DFT results

monoclinic As2CaO8Sn in C2/m | hybrid DFT (HSE06) | calculated min. direct gap: 4.321 eV
cubic Cd3SnTe4 in Pm-3m, shear strain of +0.75% between the [110] and [001] directions | rSCAN | electronic DOS in a window of about ±0.2 eV centered on the Fermi energy: 0.176 states/eV per atom | strain energy: 0.108 meV atom⁻¹ | shear stress τ: 0.159 GPa